Computed values

crystal & space group & system & theory & remark & result & experiment \\
\hline
(010)-oriented monoclinic LiMnF4 surface & No. 14 & 11.6 Å film & LDA+U & - & largest spin moment on one atom 3.713 μB & - \\
HgAsP & P3m1 & (11-20) surface, 10.5 Å film & DFT (LDA) & - & work function 4.92 eV & - \\
triclinic Ag4Te11SI4 & No. 1 & far pair & SOGGA & doubtful: it includes the strain energy of another functional's geometry & interaction energy of the pair (negative for attraction) -0.061 eV & - \\
rhombohedral ZnPS3 & No. 148 & two-dimensional crystal, 1 layer & SevenNet-l3i5+D3(BJ) (machine-learned potential) & - & cleavage energy 0.34 J/m² & - \\
CsCl-type USb & - & - & DFT (LDA) & - & density of states within about 0.2 eV of the Fermi level 3.289 states/eV per atom; mean Fermi velocity 1.174 10⁵ m/s; spin polarisation near the Fermi level 77.99 %; largest spin moment on one atom 2.134 μB & USb (rock-salt, Fm-3m): ordered moment = 2.82 μB (for U, neutron scattering) \\
(10-10)-oriented hexagonal HfAu2Al surface & No. 194 & 7.6 Å film & DFT (r2SCAN) & doubtful & density of states within about 0.2 eV of the Fermi level 0.523 states/eV per atom & - \\
orthorhombic Be3ZnTe2S2 & No. 35 & - & DFT (r2SCAN) & - & volume 19.6 Å³ per atom & - \\
hexagonal Ag3Cu & No. 187 & - & DFT (r2SCAN) & - & lattice constant a 2.832 Å; lattice constant c 9.195 Å; density 10.06 g/cm³; mean distance to the nearest neighbour 2.738 Å; shortest distance between two atoms 2.707 Å & - \\
(110)-oriented tetragonal Sc3CoIn2 surface & No. 123 & 6.7 Å film & DFT (r2SCAN) & - & surface energy 1.34 J/m² & - \\
Nb7Mo & I4/mmm & - & MACE-MPA-0 (machine-learned potential) & - & formation energy -0.03 eV per atom & - \\
tetragonal Li2CrF6 & No. 136 & neutral Cr-site vacancy (V_Cr), 36-atom cell & DFT (r2SCAN) & doubtful: the moment doesn't fit the electron count, so bands are partly filled on this k-mesh & net spin moment of the cell 6.143 μB; largest spin moment on one atom 1.682 μB & - \\
rhombohedral ordered Sc0.25In0.5Al0.25N & No. 160 & - & DFT (PBEsol) & - & formation energy -0.68 eV per atom & - \\
monoclinic Sr2YAgSe4 & No. 10 & neutral Y-on-Ag antisite defect (Y_Ag), 32-atom cell & hybrid DFT (HSE06) & - & calculated widest gap near the Fermi level 1.607 eV; calculated gap between filled and empty levels 0.000 eV & - \\
(001)-oriented monoclinic Sr2VN3 surface & No. 15 & 6.1 Å film & hybrid DFT (HSE06) & - & ionization potential 4.22 eV & - \\
monoclinic Cu4BeZnGe2Se6Te2 & No. 6 & - & vdW-DF3-opt2 & doubtful: it includes the strain energy of another functional's geometry & formation energy -0.25 eV per atom & - \\
BaMgIn3 & - & (100)-oriented film, about 7 Å thick, with Ga for the outermost In & optPBE-vdW & - & density of states within about 0.2 eV of the Fermi level 0.670 states/eV per atom & - \\